Calculated properties

When In$_2$CuAg$_5$ in Pm is calculated with DFT-PBEsol, the average volume per atom is 17.1 A^3/atom.
We ran SevenNet-l3i5 (machine-learned potential) on cubic perovskite AlYO$_3$ (remark: without LO-TO splitting) and found that its highest Γ-point phonon frequency is 726 cm^-1.
When SiPBr in Ima2 is calculated with PET-OMAD-S+D3(BJ) (machine-learned potential), the average volume per atom is 24.1 A^3/atom.
When Li2PtGa in F-43m is calculated with DFT-PBEsol, the electronic DOS in a window of about ±0.2 eV centered on the Fermi energy is 0.338 states/eV per atom, the average electron speed at the Fermi level is 8.666 10⁵ m/s, the Drude ħω_p (rms average over x, y and z) is 7.386 eV and the (ρλ)_avg over directions is 8.605 10⁻¹⁶ Ω m².
We ran LAK on TiSiC2 in P3m1 (remark: doubtful: it includes the strain energy of another functional's geometry) and found that its formation energy from the elements is -0.20 eV/atom.
We ran PBE+rVV10L on a sheet of GeInSbTe4 and found that its computed energy gap is 0.40 eV.
We ran DFT-PBE on Sn$_2$MgO$_5$ in Cmcm ([010] axis strained uniaxially by +1%) and found that its computed minimum direct band gap is 1.966 eV.
We ran DFT-PBE on Zn7MnAs4 in P-42m (at 1 GPa) and found that its lattice constant a is 5.561 Å, its cell parameter along the c axis is 7.557 Å, its theoretical density is 5.772 g cm⁻³, its average nearest-neighbor distance ⟨d$_{NN}$⟩ is 2.522 Å and its mean first-shell distance ⟨R⟩ for the Zn site is 2.849 Å.
When Al$_9$Ni$_6$Gd$_2$Er in P6/mmm is calculated with PBE+U, the lattice constant a is 9.032 Å and the cell parameter along the c axis is 4.074 Å.
When SnGe$_2$SiO$_8$ in C2 is calculated with MACE-MPA-0 (machine-learned potential), the average volume per atom is 16.9 A^3/atom.
When Mg$_4$CdSSe$_4$ in Imm2 is calculated with PET-MAD-S 1.6 (machine-learned potential) (remark: without LO-TO splitting), the highest Γ-point phonon frequency is 356 cm^-1.
When 2H-WSe2 in P63/mmc (at 1.5 GPa) is calculated with PBEsol0, the computed minimum direct band gap is 2.920 eV. Experimentally, WSe2 (2H, P63/mmc) at ambient pressure has a smallest direct gap of 1.73 eV.